First-principles data

PBEsol+D3(BJ) predicts that AlInGa₄Se₃S₃ in No. 8 (remark: doubtful: it includes the strain energy of another functional's geometry) has an energy of mixing from In2Ga4Se3S3 and Al2Ga4Se3S3 in the Cm structure of 1.714 meV/atom.